{"formula": "hexagonal Ni-In-Ga compound Ni₃In₂Ga", "sg": "P6̄m2, no. 187", "xc": "GGA-PBEsol", "mass per unit volume [g/cm3]": 8.36, "DOS at EF [per eV per atom]": 0.47}
{"formula": "cubic Mg-Pt-Bi compound MgPtBi", "sg": "F4̄3m, no. 216", "xc": "r2SCAN+rVV10", "mass per unit volume [g/cm3]": 10.66, "decomposition energy (negative if stable) [meV/atom]": 12, "cohesive energy Ec [eV/atom]": 4.07, "DOS at EF [per eV per atom]": 0.37}
{"formula": "orthorhombic ordered Ga₀.₅Al₀.₅N", "sg": "Pmc2₁, no. 26", "xc": "r2SCAN+rVV10", "mass per unit volume [g/cm3]": 4.78, "decomposition energy (negative if stable) [meV/atom]": 3, "cohesive energy Ec [eV/atom]": 5.28}
{"formula": "rhombohedral Mn₄Co₈Ga₃Si (manganese cobalt gallium silicide)", "sg": "R3̄m, no. 166", "xc": "r²SCAN", "mass per unit volume [g/cm3]": 8.55, "decomposition energy (negative if stable) [meV/atom]": 1, "cohesive energy Ec [eV/atom]": 4.29, "DOS at EF [per eV per atom]": 0.50}
{"formula": "tetragonal ScSiTe", "sg": "P4/nmm, no. 129", "xc": "r2SCAN+D4", "mass per unit volume [g/cm3]": 5.25, "decomposition energy (negative if stable) [meV/atom]": 194, "DOS at EF [per eV per atom]": 0.45}
{"formula": "tetragonal ScGeSb", "sg": "P4/nmm, no. 129", "xc": "r2SCAN+rVV10", "mass per unit volume [g/cm3]": 6.25, "decomposition energy (negative if stable) [meV/atom]": 187, "cohesive energy Ec [eV/atom]": 4.26, "DOS at EF [per eV per atom]": 0.56}
{"formula": "Li5Sc2Ti6C3", "sg": "R-3m", "xc": "r²SCAN", "mass per unit volume [g/cm3]": 2.73, "decomposition energy (negative if stable) [meV/atom]": 45, "cohesive energy Ec [eV/atom]": 4.55, "DOS at EF [per eV per atom]": 0.56}
{"formula": "hexagonal Al₂Mo₃O₈ (aluminum molybdenum oxide)", "sg": "P6₃mc, no. 186", "xc": "r²SCAN", "mass per unit volume [g/cm3]": 5.81, "decomposition energy (negative if stable) [meV/atom]": 61, "cohesive energy Ec [eV/atom]": 6.03}
{"formula": "trigonal Ga₇N₆ (gallium nitride)", "sg": "P3m1, no. 156", "xc": "r²SCAN", "mass per unit volume [g/cm3]": 6.04, "decomposition energy (negative if stable) [meV/atom]": 68, "cohesive energy Ec [eV/atom]": 4.27, "DOS at EF [per eV per atom]": 0.04}
{"formula": "monoclinic Ga₂Cu₂SeS₃", "sg": "C2, no. 5", "xc": "r²SCAN", "mass per unit volume [g/cm3]": 4.74, "decomposition energy (negative if stable) [meV/atom]": 5, "cohesive energy Ec [eV/atom]": 3.78}
{"formula": "skutterudite RuSb₃", "xc": "r²SCAN", "mass per unit volume [g/cm3]": 7.63, "decomposition energy (negative if stable) [meV/atom]": 69, "cohesive energy Ec [eV/atom]": 3.63, "DOS at EF [per eV per atom]": 1.04}
{"formula": "In2Ge2O6F", "sg": "Fd-3m", "xc": "r2SCAN+rVV10", "mass per unit volume [g/cm3]": 6.75, "decomposition energy (negative if stable) [meV/atom]": 233, "cohesive energy Ec [eV/atom]": 4.61, "DOS at EF [per eV per atom]": 0.12}
{"formula": "orthorhombic PbZrS₃ (lead zirconium sulfide)", "sg": "Pnma, no. 62", "xc": "r2SCAN+rVV10", "mass per unit volume [g/cm3]": 5.65, "cohesive energy Ec [eV/atom]": 4.99}
{"formula": "monoclinic Sr₂YFeO₆ (strontium yttrium iron oxide)", "sg": "P2₁/c, no. 14", "xc": "r2SCAN+U", "mass per unit volume [g/cm3]": 5.33, "decomposition energy (negative if stable) [meV/atom]": 51}
{"formula": "orthorhombic Co-Pt compound Co₂Pt", "sg": "Cmcm, no. 63", "xc": "r²SCAN", "mass per unit volume [g/cm3]": 13.94, "decomposition energy (negative if stable) [meV/atom]": 40, "cohesive energy Ec [eV/atom]": 5.13, "DOS at EF [per eV per atom]": 0.53}
{"formula": "Cu2AlGe2Si2BAs8", "sg": "P-4", "xc": "HSE", "mass per unit volume [g/cm3]": 4.91, "decomposition energy (negative if stable) [meV/atom]": 73}